Simulation summary

Crystal  Space group  System  Theory  Net magnetic moment [μB per atom]
RuCo2Ni2  C2/m  -  AM05  0.77
CoAl3(11-20)  P-3m1  t_film = 8.4 Å  DFT-HSE06  0.33
Cu2MoBr6  R-3  -  PBEsol+SOC  0.22
ScTiNi(10-10)  P-62m  t_film = 3.6 Å  MS-B86bl  0.40
FePd2Ni6  C2/m  -  DFT-HSE06  1.01
FeNiTi2O6  R3  -  AM05+U  0.60
IrCo2NiGa4  R-3m  -  DFT-r2SCAN  0.27
Co3Zn(11-20)  P-6m2  t_film = 6.3 Å  r²SCAN+rVV10  1.34